According to r²SCAN, a dilute Al solute in PrRhIn5 (P4/mmm) (remark: it replaces In) has a ΔH_sol at saturation of 0.72 eV and a relaxation volume ΔV_rel of -6.1 Å³ per solute atom.
At the r²SCAN with HSE06 band edges level, a chromium-on-zinc substitution in CdZn2S3 (#9) (4a site at x = 0.0, y = 0.25, z = 0.5, growth conditions giving the lowest defect formation energy) shows a charge-state +2 formation energy (E_F at the VB maximum) of -0.59 eV, a charge-state +1 formation energy (E_F at the VB maximum) of -0.27 eV, a charge-state 0 formation energy (E_F at the VB maximum) of 0.89 eV and a charge-state -1 formation energy (E_F at the VB maximum) of 3.50 eV.
According to r²SCAN, the (001) surface of Sr3Fe2O8 (C2/m) (ending in Sr over 2 O, from the bulk band edges) has a conduction band minimum below the vacuum level of 2.8 eV.
At the r²SCAN level, the (1 0 1) surface plane of CoPt2 (#139) (terminated by half a plane of Co, with Pt beneath) shows a magnetic moment within the atomic spheres of the uppermost Co atoms of 2.24 Bohr magnetons and a magnetic moment within the atomic spheres of the uppermost Pt atoms of 0.33 Bohr magnetons.
At the r²SCAN with HSE06 band edges level, O on Sb's site in SrMgSbF (P4/nmm) shows a (+/0) charge transition level above the VBM of 1.67 eV and a (+/0) charge transition level below the CBM of 0.02 eV.
According to r²SCAN with HSE06 band edges, Ba vacancy in BaSiO3 (P212121) (in the growth that favours it most) (remark: further charges may be stable) has a ΔH_f (E_F = E_VBM + E_g/2) of 1.11 eV.
At the r²SCAN with HSE06 band edges level, interstitial V in wolframite-type InVO4 (P2/c) (remark: further charges may be stable) shows a (2+/+) charge transition level above the VBM of 2.29 eV and a (2+/+) charge transition level below the CBM of 0.75 eV.
According to r²SCAN, the (0 1 0) surface plane of orthorhombic sodium tetrafluoroborate (terminated by 2 F, with NaB beneath) has a change in distance of the outermost F atoms from the slab midplane on relaxation of -0.03 angstrom.
At the r²SCAN level, the (0001) surface of ReBe2 (P63/mmc) (ending in Re over Be) shows a vacuum work function of 4.7 eV.
According to r²SCAN+rVV10 with HSE06 band edges, a silver monovacancy in Ag2InAlSe4 (#82) (growth environment most conducive to this defect, lattice site 2c (0, 0.5, 0.25)) has a ΔH_f (E_F = E_VBM + E_g/2) of 0.16 eV.
At the r²SCAN level, the (0001) surface plane of BaZnSn (#194) (terminated by half a plane of Ba, with ZnSn beneath) shows a direction-averaged surface stress (tensile positive) of -0.1 N/m.
At the HSE level, antisite tungsten on the strontium sublattice in Ba2SrWO6 (#12) shows a (5+/4+) charge transition level above the VBM of 0.21 eV and a (5+/4+) charge transition level below the CBM of 4.08 eV.